Calculated properties

crystal  symmetry  system  method  result
La4IrIn6Ga6  Im-3m  -  DFT-r2SCAN  volume 23.2 Å³/atom
Zn8Se3S5  I-43m  -  r2SCAN+rVV10  magnetic moment 0.00 μB/atom
Sr₂Mg₂As₂S  R3̄m, No. 166  -  r2SCAN+rVV10  magnetic moment 0.00 μB/atom
In4As3P  P-43m  -  DFT-r2SCAN  magnetic moment 0.00 μB/atom
Ca₂BeZn₃P₄  C2/m, No. 12  -  DFT-r2SCAN  density 3.72 g/cm³; energy above competing phases 13 meV/atom; cohesive energy 3.43 eV/atom
CoSbTe₂  Immm, No. 71  -  r2SCAN+rVV10  largest atomic moment 1.12 μB; magnetisation 0.12 T; size of the spin polarisation at Fermi level 92 %; lead of parallel spins over the best other order 42 meV per magnetic atom
CuZr2S4  Fd-3m  (310) surface  DFT-r2SCAN  work function 4.69 eV
TiTe (titanium monotelluride)  P6₃/mmc, No. 194  -  r2SCAN+rVV10  shear modulus 49 GPa; Young's modulus 116 GPa
Lu₃BiS₆  Ia3̄, No. 206  -  DFT-r2SCAN  bulk modulus 70 GPa
KI (potassium iodide)  Pm3̄m, No. 221  -  TDDFT on the F centre (PBE0, in an embedded cluster)  mean energy of the F centre's absorption band by TDDFT 1.96 eV; photon energy of the lowest part of the F centre's band by TDDFT 1.96 eV; splitting of the F centre's band by TDDFT 0.00 eV
HgIn₂O₄  Fd3̄m, No. 227  -  r2SCAN+rVV10  volume 14.1 Å³/atom
KLiY₂Ge₂S₆  R3̄, No. 148  -  r2SCAN+rVV10  magnetic moment 0.00 μB/atom
Ni3S4  Fd-3m  -  DFT-r2SCAN  bulk modulus 102 GPa
BiCuCl₂F₂  C2/c, No. 15  -  DFT-r2SCAN  magnetic moment 0.00 μB/atom
Rh₂TiIn  I4/mmm, No. 139  (1 1 2) surface plane  DFT-r2SCAN  work function 4.44 eV
antiperovskite Ni₃InN  -  (3 1 0) surface plane, ISPIN = 1  DFT-r2SCAN  work function 4.57 eV
Ta₄Mo₃S₁₄  R3, No. 146  -  DFT-r2SCAN  formation energy -1.09 eV/atom
Ta₃In  Pm3̄n, No. 223  -  DFT-r2SCAN  magnetic moment 0.00 μB/atom
Na2Mg5Al4P8  P1  -  derived from HSE06, and from the study of doping limits (r2SCAN, against HSE06's band edges)  span between the two doping limits -0.77 eV
Rh₂Te₂O₆(TeO₃)  Cc, No. 9  -  DFT-r2SCAN  magnetic moment 0.00 μB/atom
defect pyrochlore Pb₄Ru₄O₁₃  -  -  DFT-r2SCAN  lead of the lowest order, collinear or not, over parallel spins 131 meV per magnetic atom
Ti₁₃Ir₄Pd₁₅N₆  Pm3̄m, No. 221  -  DFT-PBEsol  computed band gap 0.00 eV
CsTaTeO₆  P4₁22, No. 91  elements: metals  DFT-PBEsol  energy of the cheapest swap of two unlike atoms 0.20 eV
WNiPt  Ama2, No. 40  (0 0 1) surface plane, ISPIN = 1  DFT-r2SCAN  surface energy 2.82 J/m2